First-principles data

AgSn2TeSe3 (R-3m), Se_Ag^× center, 28-atom simulation cell by r²SCAN → mean density of states in a window of roughly ±0.4 eV centred on E_F 0.338 states/eV per atom